When a SrSO3(0 1 0) slab (No. 11) (t_film = 15.7 Å) is calculated with MACE-MPA-0 (machine-learned potential), the surface energy σ is 0.5 J m-2.
When a Fe2RuPb(1 1 0) slab (No. 225) (t_film = 4.3 Å) is calculated with SevenNet-0 (machine-learned potential), the surface energy σ is 0.5 J m-2.
When a TiGeO4(0 1 0) slab (No. 65) (t_film = 13.0 Å) is calculated with PBE, the surface energy σ is 0.7 J m-2.
When a rock-salt YBi(0 0 1) slab (t_film = 18.7 Å) is calculated with PET-OMat-S (machine-learned potential), the surface energy σ is 0.5 J m-2.
When a MgAl4(0 1 0) slab (No. 2) (t_film = 4.7 Å) is calculated with LDA (remark: doubtful: it includes the strain energy of another functional's geometry), the surface energy σ is 1.1 J m-2.
When a W5Mo(0 1 0) slab (No. 65) (t_film = 8.9 Å) is calculated with EAM (force field), the surface energy σ is 2.5 J m-2.
We ran PBEsol on a BAlN2(0 1 0) slab (No. 31) (t_film = 10.1 Å) and found that its surface energy σ is 5.7 J m-2.
We ran PET-MAD-S 1.6 (machine-learned potential) on an Y4CdAs4S(11-20) slab (No. 160) (t_film = 4.5 Å) and found that its surface energy σ is 0.2 J m-2.
We ran PBE on the (10-10) surface of TaN (P-62m) (6.0 Å film) and found that its surface energy σ is 3.3 J m-2.
We ran r²SCAN on a CoAu3Cu2Sn6(10-10) slab (No. 164) (t_film = 10.8 Å) (remark: doubtful: it includes the strain energy of another functional's geometry) and found that its surface energy σ is 0.8 J m-2.
We ran vdW-DF-cx on the (1 0 0) facet of stishovite (SiO2) (No. 136) (t_film = 4.2 Å) (remark: doubtful: it includes the strain energy of another functional's geometry) and found that its surface energy σ is 1.5 J m-2. Experimentally, SiO2 (phase not stated) has a mean surface energy of 0.287 J/m² (surface free energy in vacuo).
We ran PBEsol+D3(BJ) on a CuPt-ordered Ga2PAs(11-20) slab (t_film = 5.9 Å) (remark: doubtful: it includes the strain energy of another functional's geometry) and found that its surface energy σ is 1.1 J m-2.